Q: What does r²SCAN+D4 give for alpha-KYbW2O8 (remark: without LO-TO splitting)?
A: The top optical phonon is 939 cm⁻¹.